We ran LDA+U on a neutral Cr vacancy (next to 8 V) in V3Cr5 in P4/mmm (32-atom cell) and found that its density of states within about 0.4 eV of the Fermi energy is 0.766 states/eV per atom.
When monoclinic LaY5Bi6 in C2/m is calculated with r²SCAN+SOC, the density of states within about 0.4 eV of the Fermi energy is 0.163 states/eV per atom.
When cubic Hf4Zr4Ir4Co3Ni in P-43m is calculated with HSE (remark: not the ground state), the density of states within about 0.4 eV of the Fermi energy is 0.429 states/eV per atom, the spin polarisation near the Fermi level is 21.80 %, the maximum atom-resolved spin moment is 1.911 μB and the E_mix (ref. HfZrIrCo and HfZrIrNi, both F-43m) is 1.671 meV per atom.
When a neutral Eu vacancy in EuRhSi3 in I4mm (25-atom cell) is calculated with HSE, the density of states within about 0.4 eV of the Fermi energy is 0.384 states/eV per atom, the spin polarisation near the Fermi level is 8.25 %, the net μ_spin per cell is 27.49 μB and the maximum atom-resolved spin moment is 6.840 μB.
We ran HSE on orthorhombic WPd4Au in Pmmm and found that its density of states within about 0.4 eV of the Fermi energy is 0.413 states/eV per atom.
When Sb substituting for Ta in TaSi2 in P3212 (1 in 9) is calculated with SCAN, the density of states within about 0.4 eV of the Fermi energy is 0.294 states/eV per atom.
We ran r²SCAN on Sc substituting for Ti in Ta5Ti2C7 in R-3m (16.7% Sc) and found that its density of states within about 0.4 eV of the Fermi energy is 0.270 states/eV per atom.
When hexagonal BaNi2Ge in P6_3/mmc is calculated with GGA-PBEsol, the density of states within about 0.4 eV of the Fermi energy is 0.710 states/eV per atom.
When rhombohedral Co2AgCu4 in R3m is calculated with r²SCAN, the density of states within about 0.4 eV of the Fermi energy is 0.474 states/eV per atom, the spin polarisation near the Fermi level is -42.10 % and the maximum atom-resolved spin moment is 1.994 μB.
We ran HSE on hexagonal YPd3Al2 in P6_3/mmc and found that its density of states within about 0.4 eV of the Fermi energy is 0.341 states/eV per atom.
We ran r²SCAN on CsCl-type TaRu and found that its density of states within about 0.4 eV of the Fermi energy is 1.314 states/eV per atom.
When Ag substituting for Rh in SrRhAl4Si2 in P4/mmm (25% Ag) is calculated with HSE, the density of states within about 0.4 eV of the Fermi energy is 0.193 states/eV per atom.
When a neutral scandium-on-molybdenum antisite defect (ScMo) in rhombohedral ScMo2Fe9 in R-3m (36-atom cell) is calculated with r²SCAN (remark: doubtful), the density of states within about 0.4 eV of the Fermi energy is 0.754 states/eV per atom, the spin polarisation near the Fermi level is 2.23 % and the maximum atom-resolved spin moment is 2.451 μB.
We ran TM on tetragonal Sr2FeAlO6 in P4/mmm and found that its density of states within about 0.4 eV of the Fermi energy is 0.297 states/eV per atom, its spin polarisation near the Fermi level is -19.92 % and its maximum atom-resolved spin moment is 2.466 μB.
When a neutral aluminum-site vacancy (VAl) in hexagonal Hf6RuAl2 in P-62m (27-atom cell) is calculated with AM05, the density of states within about 0.4 eV of the Fermi energy is 1.033 states/eV per atom.
When a cadmium atom occupying a zinc lattice site (CdZn) in cubic AgZn4In in F-43m (1 in 16) is calculated with HSEsol (remark: doubtful), the density of states within about 0.4 eV of the Fermi energy is 0.230 states/eV per atom.
We ran HSE on a neutral germanium-site vacancy (VGe) (next to 2 Ta and 8 Ti) in tetragonal Ti4TaGe3 in I4/mcm (32-atom cell) and found that its density of states within about 0.4 eV of the Fermi energy is 0.557 states/eV per atom.
We ran r²SCAN on a sodium atom occupying a calcium lattice site (NaCa) (next to 8 In, 3 Pt and 2 Sn) in monoclinic Ca2Pt2In3Sn in Cm (1 in 8) and found that its density of states within about 0.4 eV of the Fermi energy is 0.349 states/eV per atom.
When Fe substituting for Cr in CrNi5Cu2 in I4/mmm (1 in 4) is calculated with r²SCAN+rVV10, the density of states within about 0.4 eV of the Fermi energy is 0.871 states/eV per atom, the spin polarisation near the Fermi level is -15.06 %, the net μ_spin per cell is 20.41 μB and the maximum atom-resolved spin moment is 3.224 μB.
We ran vdW-DF on Au7Ag3 in C2/m and found that its density of states within about 0.4 eV of the Fermi energy is 0.253 states/eV per atom.
When a neutral oxygen-site vacancy (VO) in tetragonal BaSr2InO in P4/mmm (30-atom cell) is calculated with EV93, the density of states within about 0.4 eV of the Fermi energy is 0.726 states/eV per atom.
We ran SCAN+rVV10 on monoclinic Nb2Te3 in C2/m and found that its density of states within about 0.4 eV of the Fermi energy is 0.533 states/eV per atom.
We ran r²SCAN on a neutral copper-site vacancy (VCu) in hexagonal Co4NiCu in P-6 (36-atom cell) and found that its density of states within about 0.4 eV of the Fermi energy is 0.820 states/eV per atom, its spin polarisation near the Fermi level is -65.83 % and its maximum atom-resolved spin moment is 2.021 μB.
When a titanium atom occupying a tantalum lattice site (TiTa) (site 2 of 2) in tetragonal HfTaNbC3 in P4mm (1 in 8) is calculated with HSE, the density of states within about 0.4 eV of the Fermi energy is 0.242 states/eV per atom.
We ran GGA-PBEsol on Cu2SeS in P21 and found that its density of states within about 0.4 eV of the Fermi energy is 0.209 states/eV per atom.
We ran GGA-PBEsol on a copper atom occupying a nickel lattice site (CuNi) in cubic PdNi4In in F-43m (6.25% Cu) and found that its density of states within about 0.4 eV of the Fermi energy is 1.132 states/eV per atom.
We ran r²SCAN-L on orthorhombic Ta2Pd in Fmmm and found that its density of states within about 0.4 eV of the Fermi energy is 0.785 states/eV per atom.
We ran HSE on an aluminum atom occupying a zinc lattice site (AlZn) (site 1 of 3) in tetragonal Sr2Pd3CuZn4 in P-4m2 (25% Al) and found that its density of states within about 0.4 eV of the Fermi energy is 0.335 states/eV per atom.
When a bismuth atom occupying a cobalt lattice site (BiCo) in hexagonal RbCoCl3 in P6_3/mmc (1 in 6) is calculated with GGA-PBEsol, the density of states within about 0.4 eV of the Fermi energy is 0.523 states/eV per atom, the spin polarisation near the Fermi level is -90.01 %, the net μ_spin per cell is 14 μB and the maximum atom-resolved spin moment is 2.421 μB.
We ran HSE on a tungsten atom occupying a molybdenum lattice site (WMo) (8-fold site) in hexagonal Mo5Ge3C in P6_3/mcm (1 in 20) and found that its density of states within about 0.4 eV of the Fermi energy is 0.504 states/eV per atom.
We ran GGA-PBEsol on tetragonal MoNi9Ga2 in P4/mmm and found that its density of states within about 0.4 eV of the Fermi energy is 0.725 states/eV per atom.
When orthorhombic Mo5B3 in Fmmm is calculated with r²SCAN, the density of states within about 0.4 eV of the Fermi energy is 0.492 states/eV per atom.